Simulation summary

| Formula | System | Functional | Remark | Electronic reaction energy ΔEr [eV] | Free energy change of the reaction at 200 °C, 1 bar of each gas [eV] | Free energy change of the reaction at 300 °C, 1 bar of each gas [eV] | Free energy change of the reaction at 400 °C, 1 bar of each gas [eV] |
|---|---|---|---|---|---|---|---|
| the reaction Ru(dmbd)(CO)3(g) + 3 CH3OH(g) → Ru(s) + dmbd(g) + 6 HCHO(g) | dmbd: 2,3-dimethylbutadiene | rev-vdW-DF2 | this method missed its lab check, putting depositions too far uphill | 5.11 | 2.52 | 2.08 | 1.65 |
| reaction Co(CH2CHCH2)(CO)3(g) + 3 O2(g) → Co(s) + 3 CO2(g) + 3 CO(g) + 5/2 H2(g) | - | RPBE//rev-vdW-DF2 | this method missed its lab check, putting depositions too far uphill | -9.57 | -12.76 | -13.32 | -13.88 |
| reaction Ti(CH3)2Cp2(g) + 2 SiH3N(CH3)2(g) → TiSi2(s) + 2 CpH(g) + 2 CH3NCH2(g) + 1/2 C2H4(g) + 3 H2(g) + CH4(g) | - | rev-vdW-DF2 | this method missed its lab check, putting depositions too far uphill | 2.61 | -1.26 | -1.98 | -2.69 |
| the reaction Al(CH3CH(CH2)CH3)3(g) + 1/3 [CuCl]3(g) → Cu(s) + Al(CH3CH(CH2)CH3)2Cl(g) + CH3C(CH2)CH3(g) + 1/2 H2(g) | - | rev-vdW-DF2 | this method missed its lab check, putting depositions too far uphill | -0.74 | -1.71 | -1.88 | -2.06 |